Computed values

| formula | system | method | E_strained − E_unstrained [meV/atom] | half-trace of the in-plane stress tensor (compression negative) [GPa] |
|---|---|---|---|---|
| tausonite (strontium titanium oxide) | (001) biaxial strain, ε = +1.6% | rigid-ion Morse (force field) | 4.699 | 3.800 |